DFT results

LDA gives Cs2GeCl5I (I4mm) a harmonic mean of the directional hole effective masses of 1.042 m₀.
HSE gives the Rb2AgCl7 (0 1 0) surface (C2/m) (slab thickness = 6.9 Å) an EA of 5.79 eV.
HSE gives Mg2Cd2STe3 (Cm) a V/N of 31.6 Å3/atom.
HSE predicts that the VMo2 (0 0 1) surface (I4/mmm) (slab thickness = 9.2 Å) has a theoretical band gap of 0.00 eV.